DFT results

rev-vdW-DF2 run on bare RuO2(110), ordered monolayer of the alcohol C4H10O (R-OH → RO* + H*, R = butyl, H* on a surface anion), 5.1 molecules per nm², 2 per cell (remark: this kind of calculation missed its lab check; r2SCAN+rVV10's magnetism here may be an artefact; protons moved, so the layer isn't quite the equation's product; without spin, though the layer may be magnetic) finished: ML thickness (top atom of uncoated substrate to top atom of film, leaving out H) = 5.3 Å
r2SCAN run on O vacancy with added H near the interface of HfO₂/SiO₂ on Si(001) (model 2), 0.8 Å into the amorphous SiO2 from interface 1, the upper (001) face of Si against SiO2 (remark: one site in one model; the passivant doesn't stay bonded at the defect; its depth differs with its charge; the same calculation in HSE06 missed its lab check) finished: Fermi energy relative to the Si VBM at which charge states +1 and -1 are equally stable = 0.34 eV